First-principles data

Co$_{2}$AgCu [P4mm] was studied in PET-OMat-S (machine-learned potential), where its K$_{0}$ equals 136 GPa.